Computed values

Fe2InRe (No. 63) by r²SCAN → mean surface energy of the equilibrium morphology 0.74 J/m2, fraction of the Wulff shape covered by the predominant {hkl} family 74 %, flatness of the Wulff construction 5.25, particle elongation (Gibbs–Wulff construction) 1, sphericity (Wulff construction) 0.60, energy of formation of a 5 nm nanocrystal 0.205 eV atom⁻¹
Sc3Hg2N2 (R-3m) by r²SCAN → mean surface energy of the equilibrium morphology 1.04 J/m2, fraction of the Wulff shape covered by the predominant {hkl} family 39 %, flatness of the Wulff construction 1.12, particle elongation (Gibbs–Wulff construction) 1, energy of formation of a 5 nm nanocrystal -1.236 eV atom⁻¹
C6CsScTe2 (No. 11) by r2SCAN+rVV10 → mean surface energy of the equilibrium morphology 0.36 J/m2, fraction of the Wulff shape covered by the predominant {hkl} family 80 %, flatness of the Wulff construction 8.05, particle elongation (Gibbs–Wulff construction) 1.03, sphericity (Wulff construction) 0.49
FFeO (No. 62), face: (4 1 0) by r2SCAN+U → mean surface energy of the equilibrium morphology 0.81 J/m2, fraction of the Wulff shape covered by the predominant {hkl} family 41 %, particle elongation (Gibbs–Wulff construction) 1.09
B1 NY by r²SCAN → mean surface energy of the equilibrium morphology 1.13 J/m2, fraction of the Wulff shape covered by the predominant {hkl} family 100 %, flatness of the Wulff construction 1, particle elongation (Gibbs–Wulff construction) 1, sphericity (Wulff construction) 0.81, energy of formation of a 5 nm nanocrystal -1.805 eV atom⁻¹
LiTaWO6 (P-421m) by r²SCAN → mean surface energy of the equilibrium morphology 0.55 J/m2, fraction of the Wulff shape covered by the predominant {hkl} family 57 %, flatness of the Wulff construction 2.73, particle elongation (Gibbs–Wulff construction) 1, sphericity (Wulff construction) 0.75, energy of formation of a 5 nm nanocrystal -2.610 eV atom⁻¹
BaCa2CsSbSn (No. 129) by r2SCAN+rVV10 → mean surface energy of the equilibrium morphology 0.37 J/m2, fraction of the Wulff shape covered by the predominant {hkl} family 53 %, flatness of the Wulff construction 3.06, particle elongation (Gibbs–Wulff construction) 1, sphericity (Wulff construction) 0.76, energy of formation of a 5 nm nanocrystal -0.777 eV atom⁻¹
Ga3KPt4 (No. 123), face: (0 0 1) by r2SCAN+rVV10 (remark: with most of the surface rearranged) → mean surface energy of the equilibrium morphology 1.07 J/m2, fraction of the Wulff shape covered by the predominant {hkl} family 35 %, flatness of the Wulff construction 1.39, particle elongation (Gibbs–Wulff construction) 1, sphericity (Wulff construction) 0.91, energy of formation of a 5 nm nanocrystal -0.377 eV atom⁻¹
Ba3O14 (No. 38) by r2SCAN+rVV10 → mean surface energy of the equilibrium morphology 0.32 J/m2, fraction of the Wulff shape covered by the predominant {hkl} family 36 %, flatness of the Wulff construction 1.6, particle elongation (Gibbs–Wulff construction) 1.05, sphericity (Wulff construction) 0.88, energy of formation of a 5 nm nanocrystal -1.098 eV atom⁻¹
KP4YZn4 (No. 164) by r2SCAN+rVV10 → mean surface energy of the equilibrium morphology 0.65 J/m2, fraction of the Wulff shape covered by the predominant {hkl} family 78 %, flatness of the Wulff construction 1.02, particle elongation (Gibbs–Wulff construction) 1, sphericity (Wulff construction) 0.85, energy of formation of a 5 nm nanocrystal -0.612 eV atom⁻¹
NiAs-type MgTe (No. 194) by r2SCAN+rVV10 → mean surface energy of the equilibrium morphology 0.56 J/m2, energy of formation of a 5 nm nanocrystal -0.891 eV atom⁻¹
B6Cd2Hf3Ta (No. 156) by r²SCAN → mean surface energy of the equilibrium morphology 1.51 J/m2, fraction of the Wulff shape covered by the predominant {hkl} family 51 %, flatness of the Wulff construction 2.34, particle elongation (Gibbs–Wulff construction) 1, sphericity (Wulff construction) 0.82, energy of formation of a 5 nm nanocrystal -0.561 eV atom⁻¹